Computed values

| formula | symmetry | case | theory | result |
|---|---|---|---|---|
| Fe2SrS4 | I4/m, #87 | constrained to the BaFe2S4 lattice | hybrid DFT (HSE06) | lowest q = 0 optical phonon frequency ν_opt (minus sign if imaginary) -60.95 1/cm |
| InCuSiS4 | I-4, #82 | - | DFT (r2SCAN) | lowest q = 0 optical phonon frequency ν_opt (minus sign if imaginary) 84.49 1/cm; average high-frequency dielectric constant 6.220; average κ_L at room temperature 7.547 W m-1 K-1; κ_L perpendicular to c at room temperature 6.782 W m-1 K-1; c-axis lattice thermal conductivity at room temperature 9.076 W m-1 K-1; average κ_L at room temperature (isotopically pure) 7.596 W m-1 K-1 |
| Sn2ZnCuSb4 | I-4, #82 | pressure: 4.5 GPa | DFT (PBEsol) | lowest q = 0 optical phonon frequency ν_opt (minus sign if imaginary) 35.34 1/cm |
| InAlPdBa | R3m, #160 | - | DFT (PBEsol) | lowest q = 0 optical phonon frequency ν_opt (minus sign if imaginary) 71.55 1/cm |
| NiPdSi2 | Pmn21, #31 | - | DFT (PBEsol) | lowest q = 0 optical phonon frequency ν_opt (minus sign if imaginary) 109.5 1/cm; electron-phonon coupling parameter 0.292; electron MFP at room temperature 10.62 nm |
| A15 SnMo3 | - | (001)-plane biaxial strain: -1% | DFT (PBEsol) | lowest q = 0 optical phonon frequency ν_opt (minus sign if imaginary) 105.2 1/cm |
| Al2Hg2CaBa | P-3m1, #164 | - | DFT (r2SCAN) | lowest q = 0 optical phonon frequency ν_opt (minus sign if imaginary) 58.98 1/cm |
| BeNaSb | P4/nmm, #129 | - | DFT (PBEsol) | lowest q = 0 optical phonon frequency ν_opt (minus sign if imaginary) 16.38 1/cm |
| AlB2N3 | P3m1 | -1% biaxial strain in the (11-20) plane | DFT (r2SCAN) | lowest q = 0 optical phonon frequency ν_opt (minus sign if imaginary) 246.0 1/cm; average κ_L at room temperature 116.1 W m-1 K-1; κ_L perpendicular to c at room temperature 129.5 W m-1 K-1; c-axis lattice thermal conductivity at room temperature 89.22 W m-1 K-1; average κ_L at room temperature (isotopically pure) 124.3 W m-1 K-1 |
| BaPtIn5 | P4/mmm | - | SG4 | lowest q = 0 optical phonon frequency ν_opt (minus sign if imaginary) 54.18 1/cm |
| antifluorite Li2Te | - | (001)-plane biaxial strain: -1.5% | DFT (r2SCAN) | lowest q = 0 optical phonon frequency ν_opt (minus sign if imaginary) 259.8 1/cm; average high-frequency dielectric constant 4.587; directionally averaged long-wavelength refractive index 2.142; birefringence Δn (n_e − n_o) 0.011 |
| Si5C3 | R3m | - | Tersoff (force field) | lowest q = 0 optical phonon frequency ν_opt (minus sign if imaginary) 129.9 1/cm |
| Mg4CdO5 | I-4m2, #119 | - | MACE-MPA-0 (machine-learned potential) | lowest q = 0 optical phonon frequency ν_opt (minus sign if imaginary) 76.44 1/cm |
| In3Pd3Pt3Sc2Zr | Imm2, #44 | (100)-plane biaxial strain: +1% | DFT (PBEsol) | lowest q = 0 optical phonon frequency ν_opt (minus sign if imaginary) 25.71 1/cm |
| MnTeF | P3m1, #156 | constrained to the MnSeF lattice | rVV10 | lowest q = 0 optical phonon frequency ν_opt (minus sign if imaginary) 117.9 1/cm |
| AlInCuZr | Pmmm, #47 | - | DFT (PBEsol) | lowest q = 0 optical phonon frequency ν_opt (minus sign if imaginary) 80.85 1/cm |
| MgSr2Sb2 | Cmc21, #36 | -2.4% uniaxial strain parallel to [001] | DFT (PBEsol) | lowest q = 0 optical phonon frequency ν_opt (minus sign if imaginary) 60.22 1/cm |
| Al5N2As3 | R3m | on the lattice of Ga5N2As3 | SevenNet-0 (machine-learned potential) | lowest q = 0 optical phonon frequency ν_opt (minus sign if imaginary) 59.13 1/cm |
| SrOBr | C2/m, #12 | pressure: 3 GPa | r2SCAN+D3(BJ) | lowest q = 0 optical phonon frequency ν_opt (minus sign if imaginary) 83.53 1/cm |
| VSSe | P3m1, #156 | - | r2SCAN+D3(BJ) | lowest q = 0 optical phonon frequency ν_opt (minus sign if imaginary) 18.00 1/cm |
| Pb2SSe | C2/m | -2% biaxial strain in the (001) plane | DFT (PBEsol) | lowest q = 0 optical phonon frequency ν_opt (minus sign if imaginary) 44.56 1/cm |
| Cd2SeTe | I-42d, #122 | pressure: 1 GPa | SevenNet-0+D3(BJ) (machine-learned potential) | lowest q = 0 optical phonon frequency ν_opt (minus sign if imaginary) 23.14 1/cm |
| RhIr5Si4 | C2/m, #12 | +3.6% equibiaxial strain in (001), other strain components zero | DFT (PBEsol) | lowest q = 0 optical phonon frequency ν_opt (minus sign if imaginary) 60.77 1/cm |
| TaAgSe3 | Cmcm, #63 | - | DFT (r2SCAN) | lowest q = 0 optical phonon frequency ν_opt (minus sign if imaginary) 27.08 1/cm |